PBE+U predicts that Ba2FeGaF9 [No. 4] has an enthalpy of formation of -3.5 eV/atom.